PBEsol on rescaled r²SCAN geometries run on Cu [Fm-3m], substitutional F-S pair (both on Cu sites), supercell, N_sites = 108 (remark: not checked against measurements; the two sharing one site, which wasn't tried, may be lower; only an order of magnitude, with no vibrational entropy) finished: base-10 logarithm of the mass-action constant for pair formation at 100 °C (dilute solution, concentrations per host atom) = 5.7, base-10 logarithm of the mass-action constant for pair formation at 400 °C (dilute solution, concentrations per host atom) = 3.2